1. SiGe (space group F-43m) doped with 7.3×10²⁰ cm⁻³ Sb occupying 3.12% of the Ge sublattice, ordered alloy, periodic array of neutral dopants, at the undoped r2SCAN lattice, no spin-orbit coupling: HSE06 on r²SCAN geometries (remark: this method missed its lab check) Fermi level with the valence band maximum set to zero 1.298 eV, electron optical effective mass 0.357 m_e, ħω_p 1.68 eV
2. SnO2 (P42/mnm) with Sb on 2.08% of the Sn sites (5.7×10²⁰ cm⁻³), periodic array of neutral dopants, at the undoped r2SCAN lattice, no spin-orbit coupling: TASK on r²SCAN geometries (remark: the same calculation in HSE06 missed its lab check) Fermi level with the valence band maximum set to zero 3.364 eV, energy upshift ΔE of the fundamental absorption edge 0.840 eV, electron optical effective mass 0.361 m_e, ħω_p 1.48 eV
3. hexagonal ZnO (P63mc) with La substituting for 2.78% of the Zn atoms (1.2×10²¹ cm⁻³), periodic array of neutral dopants, at the undoped r2SCAN lattice, no spin-orbit coupling: HSE06 on r²SCAN geometries (remark: this method missed its lab check) Fermi level with the valence band maximum set to zero 3.634 eV, energy upshift ΔE of the fundamental absorption edge 1.265 eV, electron optical effective mass 0.440 m_e, ħω_p 1.92 eV
4. 1.85 at.% P-substituted Ge (Fd-3m, impurity density 8.1×10²⁰ cm⁻³), periodic array of neutral dopants, at the undoped r2SCAN lattice, no spin-orbit coupling, conduction band edge taken at L: HSE06 on r²SCAN geometries (remark: this method missed its lab check; the Fermi level is uncertain; the sampled k-points may miss some valleys) Fermi level with the valence band maximum set to zero 1.124 eV, energy upshift ΔE of the fundamental absorption edge 0.446 eV
5. GaAs (F-43m) with S on 3.12% of the As sites (6.9×10²⁰ cm⁻³), periodic array of neutral dopants, at the undoped r2SCAN lattice, no spin-orbit coupling: HSE06 on r²SCAN geometries (remark: this method missed its lab check; the sampled k-points may miss some valleys) Fermi level with the valence band maximum set to zero 1.962 eV, energy upshift ΔE of the fundamental absorption edge 0.713 eV, electron optical effective mass 0.208 m_e, ħω_p 2.13 eV
6. β-Ga2O3 (C2/m) with Hf on 1.67% of the Ga sites (6.3×10²⁰ cm⁻³), periodic array of neutral dopants, site beside 6 O, at the undoped r2SCAN lattice, no spin-orbit coupling: LAK on r²SCAN geometries (remark: the same calculation in HSE06 missed its lab check) Fermi level with the valence band maximum set to zero 4.100 eV, energy upshift ΔE of the fundamental absorption edge 0.864 eV, electron optical effective mass 0.397 m_e, ħω_p 1.48 eV
7. SiGe (F-43m) with P on 3.12% of the Si sites (7.3×10²⁰ cm⁻³), ordered alloy, periodic array of neutral dopants, at the undoped r2SCAN lattice, no spin-orbit coupling: TASK on r²SCAN geometries (remark: the same calculation in HSE06 missed its lab check) Fermi level with the valence band maximum set to zero 1.298 eV, electron optical effective mass 0.380 m_e, ħω_p 1.63 eV
8. 1.56 at.% As-substituted Si (Fd-3m, impurity density 7.7×10²⁰ cm⁻³), periodic array of neutral dopants, at the undoped r2SCAN lattice, no spin-orbit coupling: HSE06 on r²SCAN geometries (remark: this method missed its lab check) Fermi level with the valence band maximum set to zero 1.344 eV, electron optical effective mass 0.356 m_e, ħω_p 1.73 eV
9. As-substituted 4H-SiC (P63mc, dopant concentration 7.6×10²⁰ cm⁻³, 1.56% of Si positions), periodic array of neutral dopants, site beside 4 C (quasi-cubic), at the undoped r2SCAN lattice, site symmetry 3m, no spin-orbit coupling: LAK on r²SCAN geometries (remark: the same calculation in HSE06 missed its lab check; another form is close in energy, and other methods may prefer it) Fermi level with the valence band maximum set to zero 3.233 eV, electron optical effective mass 0.461 m_e, ħω_p 1.50 eV
10. GaAs (space group F-43m) doped with 3.4×10²⁰ cm⁻³ Si occupying 1.56% of the Ga sublattice, periodic array of neutral dopants, at the undoped r2SCAN lattice, no spin-orbit coupling: TASK on r²SCAN geometries (remark: the same calculation in HSE06 missed its lab check; the sampled k-points may miss some valleys) Fermi level with the valence band maximum set to zero 2.051 eV, energy upshift ΔE of the fundamental absorption edge 0.561 eV, electron optical effective mass 0.191 m_e, ħω_p 1.57 eV
11. Zr-substituted beta-Ga2O3 (C2/m, Ga-site fraction 1.67%, dopant concentration 6.3×10²⁰ cm⁻³), periodic array of neutral dopants, site beside 6 O, at the undoped r2SCAN lattice, no spin-orbit coupling: r²SCAN (remark: the same calculation in HSE06 missed its lab check) Fermi level with the valence band maximum set to zero 3.839 eV, energy upshift ΔE of the fundamental absorption edge 0.882 eV, electron optical effective mass 0.395 m_e, ħω_p 1.49 eV
12. 4H-SiC (P63mc) with N on 2.08% of the C sites (1.0×10²¹ cm⁻³), periodic array of neutral dopants, site beside 4 Si (quasi-cubic), at the undoped r2SCAN lattice, site symmetry 3m, no spin-orbit coupling: LAK on r²SCAN geometries (remark: the same calculation in HSE06 missed its lab check; another form is close in energy, and other methods may prefer it) Fermi level with the valence band maximum set to zero 3.295 eV, electron optical effective mass 0.436 m_e, ħω_p 1.79 eV
13. InGaZnO4 in the R3m structure with 11.1% Hf occupancy of the In positions (dopant density 1.4×10²¹ cm⁻³), crystal with Ga and Zn in separate layers, periodic array of neutral dopants, at the undoped r2SCAN lattice, site symmetry m, no spin-orbit coupling: r²SCAN (remark: the same calculation in HSE06 missed its lab check; another form is close in energy, and other methods may prefer it) Fermi level with the valence band maximum set to zero 3.072 eV, energy upshift ΔE of the fundamental absorption edge 1.336 eV, electron optical effective mass 0.481 m_e, ħω_p 1.98 eV
14. W-substituted beta-Ga2O3 (C2/m, Ga-site fraction 2.5%, dopant concentration 9.5×10²⁰ cm⁻³), periodic array of neutral dopants, site beside 6 O, at the undoped r2SCAN lattice, no spin-orbit coupling: r²SCAN (remark: the same calculation in HSE06 missed its lab check; dopant states pin the Fermi level, so the carrier count is an estimate) Fermi level with the valence band maximum set to zero 3.477 eV, energy upshift ΔE of the fundamental absorption edge 0.511 eV
15. Ge (Fd-3m) with Sb on 1.85% of the Ge sites (8.1×10²⁰ cm⁻³), periodic array of neutral dopants, at the undoped r2SCAN lattice, no spin-orbit coupling, conduction band edge taken at L: TASK on r²SCAN geometries (remark: the same calculation in HSE06 missed its lab check; the sampled k-points may miss some valleys) Fermi level with the valence band maximum set to zero 1.219 eV, energy upshift ΔE of the fundamental absorption edge 0.560 eV, electron optical effective mass 0.171 m_e, ħω_p 2.56 eV
16. Si-doped GaN (P63mc, 2.08% of Ga sites substituted, 9.2×10²⁰ cm⁻³), periodic array of neutral dopants, at the undoped r2SCAN lattice, no spin-orbit coupling: TASK on r²SCAN geometries (remark: the same calculation in HSE06 missed its lab check) Fermi level with the valence band maximum set to zero 4.111 eV, energy upshift ΔE of the fundamental absorption edge 1.290 eV, electron optical effective mass 0.410 m_e, ħω_p 1.76 eV